Formula, System, Theory, Remark, "Activation energy of the reaction from the adsorbed state, from the local Arrhenius slope at 250 °C [eV]", "lg(k/s⁻¹) for the reaction starting from the adsorbed state, 250 °C", log10 of the back-reaction rate constant in s⁻¹ at 250 °C, log10 of the reactive uptake coefficient at 250 °C
non-crystalline SiO₂ with 4.1 surface OH groups per square nanometer, "reaction O-H* + Hf(OiPr)4 → O-Hf(OiPr)3* + iPrOH (Hf(OiPr)4 = tetraisopropoxohafnium) at a full inhibitor layer of acetic acid (bound by AcOH + OH* → C2H3O2* + H2O; 3.4 per nm²), less one molecule per cell,, cell footprint 1.45 nm², gas pressure set to 10 Pa", transition-state theory on HSE06-D3(BJ)//r²SCAN+rVV10, not checked against measurements; an unconfirmed saddle; one patch of a glass that a learned potential made; the slab has a lower form; with estimated vibrations, 0.57, 7.6, 6.0, 0.0